First-principles data

shorted capacitor of tetragonal (P4mm) BaTiO3 (001) on SrO-ended SrRuO3(001) and under Ag(001), 17 cation planes thick, ending in TiO2, cubic perovskite SrRuO3 and fcc Ag strained to fit the film, abrupt single-domain model, polarized away from the top interface, reached by spontaneous reversal from the opposite polarity, at the interface that the polarization points away from by r2SCAN+rVV10 (remark: not checked against measurements) -> areal density of contacts between oxygen in the film and silver in the electrode 12.7 per nm², minimum distance between O in the film and Ag in the electrode 2.34 Å, average O(film)–Ag(electrode) contact distance 2.34 Å, areal density of contacts between titanium in the film and silver in the electrode 25.4 per nm², minimum distance between Ti in the film and Ag in the electrode 3.20 Å, average Ti(film)–Ag(electrode) contact distance 3.20 Å